CuAlI4 (I-4, #82)
functional: GGA-PBEsol
ε(0): 5.8